Simulation summary

1. cubic AsPtSc (F4̄3m, #216): LDA (VWN) calculated band gap 0.00 eV